Computed values

According to G0W0@ωB97X-D3(BJ)//ωB97X-D3(BJ), gaseous GaH3(C2H4) (name: (ethylene)trihydridogallium) (remark: not checked against measurements) has a binding energy of occupied level 8 (counted from the highest, with levels of like energy grouped) of 25.5 eV and a binding energy of occupied level 9 (counted from the highest, with levels of like energy grouped) of 25.7 eV.
According to G0W0@ωB97X-D3(BJ)//ωB97X-D3(BJ), gaseous TeMe(OtBu) (name: (tert-butoxo)(methyl)tellurium) (remark: not checked against measurements) has a binding energy of occupied level 8 (counted from the highest, with levels of like energy grouped) of 14.0 eV, a binding energy of occupied level 9 (counted from the highest, with levels of like energy grouped) of 14.6 eV, a binding energy of occupied level 10 (counted from the highest, with levels of like energy grouped) of 15.4 eV, a binding energy of occupied level 11 (counted from the highest, with levels of like energy grouped) of 15.8 eV, a binding energy of occupied level 12 (counted from the highest, with levels of like energy grouped) of 17.6 eV and a binding energy of occupied level 13 (counted from the highest, with levels of like energy grouped) of 19.4 eV.